DFT results

HSE06@PBE run on Ag2TeO3 (space group C2/m) finished: calculated Eg = 2.45 eV